With DFT-r2SCAN, we obtain for the (31-1) facet of BiInO₃ in C2/c a surface energy γ of 0.9 J m-2.
With DFT-r2SCAN, we obtain for the (10-12) facet of ZrTi₃Cr₂Mn₃Fe₃ in P3m1 a surface energy γ of 2.4 J m-2.